Simulation summary

| Crystal | Space group | Theory | Result | experiment |
|---|---|---|---|---|
| InBa11Sb3As6 | Iba2 | r²SCAN | density 5.23 g/cm³; energy above competing phases 40 meV/atom; cohesive energy 3.62 eV/atom | - |
| NbZrAs | Pnma | r²SCAN | density 7.85 g/cm³; energy above competing phases -97 meV/atom; cohesive energy 5.99 eV/atom; states at Fermi level 0.46 per eV per atom | - |
| NiCo2 | Pnma | r²SCAN | density 9.24 g/cm³; energy above competing phases 13 meV/atom; cohesive energy 4.68 eV/atom; states at Fermi level 0.68 per eV per atom | - |
| CdSiAs2 | P-42c | r²SCAN+rVV10 | density 5.08 g/cm³; energy above competing phases 58 meV/atom; cohesive energy 3.20 eV/atom | CdSiAs2 (chalcopyrite, I-42d): density 5.12 g/cm³ (X-ray density, X-ray diffraction) |
| BiSr8Sb3Se2 | C2 | r²SCAN+rVV10 | density 5.03 g/cm³; energy above competing phases 13 meV/atom; cohesive energy 3.82 eV/atom | - |
| WNb2TiSr4O12 | I4/mmm | r²SCAN | density 6.26 g/cm³; energy above competing phases 67 meV/atom; cohesive energy 6.41 eV/atom; states at Fermi level 0.20 per eV per atom | - |
| ZrGa2ZnN4 | I-42m | r²SCAN | density 5.86 g/cm³; energy above competing phases 102 meV/atom; cohesive energy 4.79 eV/atom | - |
| AlGaSiO4 | R3c | r²SCAN | density 2.86 g/cm³; energy above competing phases 138 meV/atom; cohesive energy 5.80 eV/atom | - |